Calculated properties

harmonic transition-state theory on rev-vdW-DF2 gives the reaction NH₃* + F* → NH₂* + HF* on Mo(110) precovered with 10.7 F per nm² (1.12 nm² cell) (remark: this method missed its lab check on clean surfaces' barriers; an adsorbed state may be short-lived; the layer has a lower arrangement that the search missed; the layer rearranges into a higher form than its reference, and a lower one may exist) a log10 of the reverse reaction rate per site in s⁻¹ at unit coverages and 300 °C of 9.8.